According to rev-vdW-DF2, the reaction cyclo[CCH2CH2CHCHCH2CHCH]* + O* → cyclo[CCCH2CH2CHCHCH2CH]* + OH* on Rh(211) has a C–H distance in the transition state, breaking bond of 1.35 angstrom, a r(H···O) of the newly forming bond in the transition structure of 1.28 angstrom, a magnitude of the imaginary frequency at the transition state in the rigid-slab approximation of 1432 cm-1, a net Bader charge of the adsorbate at the transition state of -0.94 e and a zero-point energy contribution to the forward activation barrier of -0.16 eV.
At the rev-vdW-DF2 level, the reaction CH3NC(CH3)NCH2* + O* → CH3NC(CH3)NCH* + OH* on Ru(10-11) shows a C–H distance in the transition state, breaking bond of 1.39 angstrom, a r(H···O) of the newly forming bond in the transition structure of 1.29 angstrom, a magnitude of the imaginary frequency at the transition state in the rigid-slab approximation of 1565 cm-1, a net Bader charge of the adsorbate at the transition state of -1.22 e and a zero-point energy contribution to the forward activation barrier of -0.12 eV.
According to rev-vdW-DF2, CH3C(O)O* → CH2C(O)O* + H* on Ir(111) has a C–H distance in the transition state, breaking bond of 1.44 angstrom, a magnitude of the imaginary frequency at the transition state in the rigid-slab approximation of 746 cm-1, a net Bader charge of the adsorbate at the transition state of -0.55 e and a zero-point energy contribution to the forward activation barrier of -0.17 eV.
At the rev-vdW-DF2 level, conversion of surface-bound cyclo[C(CHC)CHCHCHCH] to cyclo[C(CC)CHCHCHCH] by O adatoms, with OH* as co-product, on Mo(110) shows a C–H distance in the transition state, breaking bond of 1.63 angstrom, a r(H···O) of the newly forming bond in the transition structure of 1.22 angstrom, a magnitude of the imaginary frequency at the transition state in the rigid-slab approximation of 1476 cm-1, a net Bader charge of the adsorbate at the transition state of -2.61 e and a zero-point energy contribution to the forward activation barrier of -0.14 eV.